Calculated properties

With anisotropic Eliashberg theory in r²SCAN, we obtain for TiZn$_2$In [P4/mmm] a r2SCAN superconducting critical temperature from the anisotropic Eliashberg equations with any spin–orbit coupling (SOC) correction applied of 0.0 K.
Calculations on K$_8$Bi$_3$Ta$_5$O$_{24}$ [R$\bar{3}$m] with HSE yield a formation energy per atom of -2.10 eV atom⁻¹.
Calculations on indium(II) sulfide (InS) [R3m] (carriers: electrons) with PBEsol, with the gap widened to HSE06's yield an optical dielectric constant ε$_∞$ with the gap opened to match HSE06 of 6.2 and a static dielectric constant ε$_0$ with a scissor correction to the HSE06 gap of 8.7.
With HSE, we obtain for Hg$_3$Zn$_3$Se$_2$S$_4$ [P$\bar{4}$m2] a calculated band gap of 1.27 eV.
Calculations on Ba$_2$ZrTe$_2$Se$_2$ [I4/mmm] with r²SCAN+rVV10 yield a calculated minimum direct band gap of 0.24 eV.
Calculations on IrAlSi [Aea2] with r²SCAN yield a ρ$_{calc}$ of 9.24 g/cm³ and an energy of cohesion of 5.96 eV atom⁻¹.
Calculations on TiSnSi$_2$Se$_6$ [P$\bar{3}$1c] with HSE yield a calculated band gap of 1.18 eV.
With r²SCAN, we obtain for Nb$_4$CAs$_3$ [P6$_3$/mmc] a bulk modulus B$_0$ of 189 GPa.